First-principles data

1. WAs2 in P6_422: LDA (remark: without LO-TO splitting) highest-frequency Γ mode without LO–TO splitting 245 cm⁻¹
2. MgGa2SnO6 in P-3m1: rVV10 (remark: doubtful: the gap is so narrow that the bands may be inverted) hole effective mass (harmonic mean over directions) 0.707 m_e
3. Hf2TiS6 in P-3m1: vdW-DF3-opt1 E_f -1.65 eV per atom
4. RbCaIrH6 in F-43m: PBEsol Voigt–Reuss–Hill shear modulus 9.81 GPa, Young's modulus E in the Hill approximation 27.10 GPa, elastic stiffness constant C11 66.56 GPa, elastic stiffness constant C12 23.88 GPa, elastic stiffness constant C44 5.48 GPa